First-principles data

crystal & symmetry & system & method & remark & heat of formation [eV atom⁻¹] \\
\hline
MoWB & P4/nbm, no. 125 & superlattice with 2/2 periodicity & WC & doubtful: it includes the strain energy of another functional's geometry & -0.33 \\
HfTaSi & Ima2, no. 46 & - & LDA & doubtful: it includes the strain energy of another functional's geometry & -0.67 \\
FeCo$_3$Al$_2$ & P4/mmm, no. 123 & - & PBEsol & - & -0.42 \\
Ag$_2$AlGaO$_4$ & P$\bar{6}$m2, no. 187 & superlattice with 2/2 periodicity & PBEsol+D3 & - & -1.81 \\
MgTaPtAu & P4mm, no. 99 & superlattice with 1/1 periodicity & RPA@r²SCAN & - & -0.48 \\
BaZrAs2 & P63/mmc & - & HSE06 & doubtful: it includes the strain energy of another functional's geometry & -1.30 \\
L1₂-ordered Pt$_3$Ag & - & - & PBEsol & - & 0.03 \\
FeCoGaGe & P4/nmm, no. 129 & superlattice with 1/1 periodicity & r2SCAN & doubtful: it includes the strain energy of another functional's geometry & 0.06 \\
Co$_2$Pt & Pnma, no. 62 & - & SOGGA & doubtful: it includes the strain energy of another functional's geometry & -0.05 \\
CaNi2GeSi & P4/nmm & - & HSE06 & - & -0.55 \\
AgCuAuI4 & I-4 & - & r2SCAN & - & -0.30 \\
A15 Nb$_3$Si & Pm$\bar{3}$n, no. 223 & - & PBEsol & - & -0.42 \\